DFT results

DFT-r2SCAN gives PdRuScZr (F-43m) a N(E_F) of 0.69 per eV per atom.
DFT-r2SCAN predicts that Ag₂Mg₈Sn (C2/m) has an interband part of Im ε(ω) at a photon energy of 0.5 eV of 143, an interband part of Im ε(ω) at a photon energy of 0.75 eV of 81, an interband part of Im ε(ω) at a photon energy of 1 eV of 52, an interband part of Im ε(ω) at a photon energy of 1.25 eV of 40, an interband part of Im ε(ω) at a photon energy of 1.5 eV of 31 and an interband part of Im ε(ω) at a photon energy of 2 eV of 17.
r²SCAN+rVV10 gives ScTaS4 (P2/m) a hole effective mass along [001] of 0.27 mₑ, a hole effective mass along the b axis of 1.3 mₑ and a hole effective mass along a of 1.8 mₑ.
DFT-r2SCAN gives AcPPd (P-6m2) a volume of 22.9 Å^3/atom.
DFT-r2SCAN gives Ba2RhPd3Sb4 (P-4m2) a volume of 24.3 Å^3/atom.
DFT-r2SCAN gives Sn₃Y₃Zn (C2/m) an intraband plasma frequency of 2.36 eV, an rms band velocity at the Fermi level of 3.46 ×10⁵ m/s, a ρλ of 32.8 ×10⁻¹⁶ Ω m², a minimum unscreened plasma frequency of 1.71 eV, an ω_p,max of 2.89 eV and a resistivity × MFP along the best axis of 22.6 ×10⁻¹⁶ Ω m².
DFT-r2SCAN gives BeCaN₄Zr₂ (Cmcm) a volume of 11.8 Å^3/atom.
r²SCAN with spin–orbit coupling predicts that C10H21ClCuN3Si (P-1) has a r²SCAN bandgap including SOC of 3.77 eV.
DFT-r2SCAN predicts that Au3Sn4 (C2/m) has an electronic density of states N(E_F) with SO coupling of 0.34 per eV per atom.
DFT-r2SCAN predicts that Al₁₀Fe₂Tb (Cmcm) has an average Bader volume per Tb atom of 17.0 Å³, an average Bader volume per Fe atom of 26.9 Å³ and an average Bader volume per Al atom of 12.9 Å³.
r²SCAN with spin–orbit coupling gives sodium perrhenate (I4₁/a) a SOC-induced valence-band spin splitting of 0.00 meV, an α (VB spin splitting) of 0.00 eV Å, a spin-orbit-induced spin splitting in the conduction band of 0.00 meV and a CB spin-splitting coefficient α of 0.00 eV Å.
DFT-r2SCAN predicts that IrKO₆Pd (P312) has a ΔH_f of -0.76 eV/atom.
r²SCAN+rVV10 gives C16H19OP (Pc) a valence-band hole effective mass at an angle of 11° to the reciprocal axis c* of 9.3 mₑ, a hole effective mass along the b axis of 12 mₑ and a m_h at 11° to [100] of 16 mₑ.
DFT-r2SCAN gives Zr3NbFe8 (R3m) a mean Bader charge on zirconium atoms of 1.37 e, a mean Bader charge on niobium atoms of 0.71 e and a mean Bader charge on iron atoms of -0.60 e.
r²SCAN+rVV10 gives MgBr₂·2H₂O (C2/m) a minimum O–H interatomic distance of 0.97 Å, a minimum Mg–O interatomic distance of 2.01 Å and a minimum H–Br interatomic distance of 2.35 Å.
DFT-r2SCAN predicts that Au₂InSr₈ (C2/m) has a calculated SOC-corrected band gap of 0.00 eV.